First-principles data

With PBEsol, we obtain for a substitutional antimony impurity at the selenium site in LiRbSe2Zn [I-4m2] (on 1 of 18 sublattice sites) a total magnetic moment per cell of 1 μB and a max. atomic spin moment m_s of 0.305 μB.
Calculations on MgZnS2 [P3m1] with PBEsol yield a static ε_r of 8.0.
With r2SCAN, we obtain for Mn substituting for Pt (next to 8 Al, 2 Cu and 1 Pt) in Pt2NiCuAl6 [Cm] (1 in 6) a substitution energy E_sub of 3.04 eV.
Calculations on Zn substituting for In (site 2 of 2) in CoIn [P6/mmm] (1 in 18) with r2SCAN (remark: doubtful) yield a substitution energy E_sub of 0.16 eV.
Calculations on Nb2Ru3Ta10 [Cm] with r2SCAN yield a D(E) averaged from about 0.4 eV below to about 0.4 eV above E_F of 0.612 states/eV per atom and an enthalpy of mixing ΔH_mix from the R-3m end members Nb4Ru and Ta4Ru of -16.81 meV atom⁻¹.
With PBEsol, we obtain for Cu2FeMnTe4 [P-42m] (remark: not the ground state) an atomic volume of 22.7 Å3/atom.
With HSE06, we obtain for the (010) face of double perovskite IrLa2O6Zn (11.5 Å thick layer) a conduction band minimum below the vacuum level of 3.87 eV.
Calculations on the (100) face of RhW [Pmma] (13.2 Å thick layer) with r2SCAN yield a γ_surf of 2.57 J/m².
Calculations on Al2La3Mg [P4/mmm] with PET-MAD-S 1.6 (machine-learned potential) yield a c11 of 41.80 GPa, a c12 of 44.73 GPa, a c13 of 38.34 GPa, a c33 of 45.13 GPa and a c44 of 32.09 GPa.
With PBEsol+D3(BJ), we obtain for a neutral Al vacancy (site 6 of 6) in Al6P2As3Sb [Pmm2] (24-atom cell, from the pure elements) (remark: doubtful: it includes the strain energy of another functional's geometry) a ΔE_f of 2.83 eV.
Calculations on neutral antisite cobalt on the niobium sublattice in CoCr3Nb2 [R-3m] (24-atom cell, μ_i = μ_i(pure element)) with TM (remark: doubtful: it includes the strain energy of another functional's geometry) yield a ΔE_f of 0.78 eV.
Calculations on the (101) face of Ag4Sc5Zn [P4/mmm] (6.6 Å thick layer) with MACE-MPA-0 (machine-learned potential) yield a γ_surf of 1.33 J/m².
With r2SCAN, we obtain for Ni5Ta [P2/m] a D(E) averaged from about 0.4 eV below to about 0.4 eV above E_F of 0.875 states/eV per atom, a Voigt–Reuss–Hill shear modulus of 98.77 GPa, a Hill Young's modulus E_H of 259.7 GPa, a ν (Hill average) of 0.315, a longitudinal wave speed c_L in a polycrystal of 5.654 km s⁻¹ and a polycrystalline transverse sound velocity of 2.940 km s⁻¹.
With PBEsol, we obtain for a substitutional tin impurity at the titanium site (site 2 of 3) in Li2O13Ti6 [C2/m] (on 1 of 12 sublattice sites) a substitution energy E_sub of 4.85 eV.
With PBEsol, we obtain for Ba2CaGa4MgPt4 [C2/m] an atomic volume of 21.9 Å3/atom.
Calculations on Al5Rh4Ti [P4/mmm] with r2SCAN+SOC yield a calculated band gap of 0.00 eV.